Computed values

Crystal, Case, Method, Remark, Result
clean (110) surface of tungsten, "reaction MoF6 → MoF5* + F* at a full inhibitor layer of butanal (bound by butanal → C4H7O* + ½ H2; 4.0 per nm²), less one molecule per cell,, A = 1.48 nm² per cell", rev-vdW-DF2//r2SCAN+rVV10, not checked against measurements, "transition-state energy (relative to the separated reactants) -2.54 eV; activation barrier (from the adsorbed state) 0.01 eV; shift of the transition-state energy by the inhibitor (inhibited less uninhibited surface, each at its best site) 0.07 eV; reaction energy (from the separated reactants to the adsorbed products) -2.65 eV"
clean (0001) surface of ruthenium, "reaction Co(iPr-amd)2 → Co(iPr-amd)* + iPr-amd* (Co(iPr-amd)2 = bis(N,N'-diisopropylacetamidinato)cobalt), lateral cell area 1.57 nm², under 10 Pa of gas", transition-state theory on optB88-vdW//r2SCAN+rVV10, r2SCAN+rVV10 missed its lab check on sticking probabilities; a higher saddle may lie on the way; crowded by its periodic images; the adsorbed molecule has a nearly broken bond; with estimated vibrations, log10 of the rate constant of the reaction from the adsorbed state in s⁻¹ (250 °C) 12.6